Calculated properties

With r2SCAN, we obtain for an O atom (bonded to 3 Ga; 2.85 Å from the defect) at an O vacancy (charge +2; the missing O was bonded to 3 Ga; nearest metals Ga at 2.4 Å, Ga at 2.8 Å, Ga at 2.9 Å, Ga at 3.2 Å and Ga at 3.3 Å) in amorphous InGaZnO_x (In/Ga/Zn molar ratio 1/4/1) (remark: not checked against measurements; a learned potential made the glass; includes a lasting rearrangement of the glass; without the cell's charged background, about 0.2 eV higher per unit of positive charge; with the core hole its sign may differ) an initial-state contribution to the O 1s binding energy shift from the average over O atoms in the defect-free film of 0.10 eV and an initial-state contribution to the O 1s binding energy shift, referenced to the same atom with no defect present of 0.01 eV.